Calculated properties

ScZrZn2 (space group P4/mmm, tetragonal) was studied in PET-OMAD-S (machine-learned potential), where its formation energy per atom equals -0.35 eV/atom.
Within vdW-DF3-opt2, a Ta dopant on a Nb site (Ta_Nb) in NbSi (space group P2_13, cubic) (1 out of 16) is found to have a near-Fermi-level density of states (DOS, window half-width ≈ 0.4 eV) of 0.510 states/eV per atom.
Within GAM, a (10-10) slab of Mg2PdGa3 (space group P6_3/mmc, hexagonal) (d_slab = 4.5 Å) (remark: doubtful: it includes the strain energy of another functional's geometry) is found to have a specific surface energy of 0.79 J/m^2.
Ga7N3Sb2As2 (space group P1) was studied in PET-OMAD-S (machine-learned potential), where its polycrystalline shear wave velocity equals 2.802 km/s and its Debye temperature derived from elastic moduli equals 353.8 K.
The (010) surface of In2TeMoO8 (space group Cmmm) (10.4 Å film) was studied in SevenNet-l3i5 (machine-learned potential), where its specific surface energy equals 0.54 J/m^2.
A Nb dopant on a Sb site (Nb_Sb) (site 1 of 2) in Y8Sb3Te4 (space group C2/m, monoclinic) (1 out of 6) was studied in r2SCAN (remark: doubtful: the average over energy may be far from the value at the Fermi level itself, and can even change the other way), where its near-Fermi-level density of states (DOS, window half-width ≈ 0.4 eV) equals 0.501 states/eV per atom.
Within rev-vdW-DF2, a (100) slab of SrPd2ZnAl (space group I-4m2, tetragonal) (d_slab = 8.3 Å) is found to have a work function φ of 3.88 eV.
Within SOGGA, the (100) surface of Na3AuO2 (space group P42/mnm) (14.5 Å film) is found to have a calculated bandgap of 1.55 eV.
Within r²SCAN+rVV10, neutral interstitial O (O_i) in TiMo3Se7Te (space group P1, triclinic) (supercell of 24 atoms) (remark: doubtful: the average over energy may be far from the value at the Fermi level itself, and can even change the other way) is found to have a near-Fermi-level density of states (DOS, window half-width ≈ 0.4 eV) of 0.157 states/eV per atom.
A (010) slab of TlInF3 (space group C2/m, monoclinic) (d_slab = 8.7 Å) was studied in HISS, where its calculated min. direct gap equals 3.612 eV.
A neutral Hf antisite on the Zr site (Hf_Zr) in Hf6Zr2Mn (space group P-62m, hexagonal) (supercell of 27 atoms) was studied in r²SCAN+SOC, where its near-Fermi-level density of states (DOS, window half-width ≈ 0.4 eV) equals 1.074 states/eV per atom.
A (100) film of Ta4Rh5 (about 8 Å thick ({110} on the underlying cubic axes), with Ru for the outermost Rh) was studied in PBEsol, where its near-Fermi-level density of states (DOS, window half-width ≈ 0.2 eV) equals 0.865 states/eV per atom.
Mg2Mo3O8 (space group P6_3mc, hexagonal) was studied in HSE06 (remark: doubtful: a label or description may not fit the structure that was computed), where its calculated largest energy gap near the Fermi level equals 1.902 eV and its calculated energy gap between occupied and unoccupied states equals 1.902 eV.
Fe3Ni5 (space group R3m) was studied in PET-OMat-S (machine-learned potential), where its cell volume per atom equals 11.1 Å3/atom.
Within PBEsol, a (11-20) slab of Ir3RhCo4 (space group R3m, rhombohedral) (d_slab = 5.3 Å) is found to have a work function φ of 4.86 eV.
Neutral interstitial Cu (Cu_i) in ordered In0.125Ga0.75Al0.125N (space group F-43m, cubic) (32-atom supercell, referenced to the pure elements) was studied in SevenNet-0 (machine-learned potential), where its E_f equals 3.93 eV.
Within PET-OMat-S (machine-learned potential), ordered Ag2Te0.5Se2.5 (space group I4/m, tetragonal) is found to have a cell volume per atom of 22.4 Å3/atom.
Within HISS+SOC, a (11-20) slab of NiAuSnSb (space group P3m1, trigonal) (d_slab = 8.2 Å) is found to have a work function φ of 4.84 eV.
Within HSE06, a neutral Li monovacancy (V_Li) in LiZr3 (space group I4/mmm, tetragonal) (supercell of 32 atoms) is found to have a near-Fermi-level density of states (DOS, window half-width ≈ 0.4 eV) of 0.907 states/eV per atom.
Within r2SCAN, In6AsP5 (space group P31m, trigonal) is found to have a conduction-band effective mass of 0.07 m_e.
A (110) slab of Ba2Pt3 (space group Cmce, orthorhombic) (d_slab = 4.9 Å) was studied in PBEsol, where its ionization potential (IP) equals 3.21 eV.
Within r2SCAN, a (010) slab of FeSbSe (space group P2_1/c, monoclinic) (d_slab = 12.1 Å) is found to have an ionization potential (IP) of 4.77 eV.
Within r2SCAN, WPtNi (space group I4mm, tetragonal) is found to have a formation energy per atom of -0.12 eV/atom.
Within PET-OMAD-S (machine-learned potential), ordered Cs0.5Rb0.5NbN2 (space group F-43m, cubic) is found to have a cell volume per atom of 21.8 Å3/atom.